Computed values

Within r²SCAN+rVV10, NbRuFePt (space group Pmmm) is found to have a density of states within about 0.4 eV of the Fermi level of 0.581 states/eV per atom, a spin polarisation near the Fermi level of -44.43 % and a largest spin moment on one atom of 2.927 μB. Within HSE06, a (010) film of GaAl₂N₃ (≈14-Å-thick layer, film plane {110} in the underlying cubic frame, outermost Al exchanged for Sc) is found to have an ionization potential of 4.86 eV.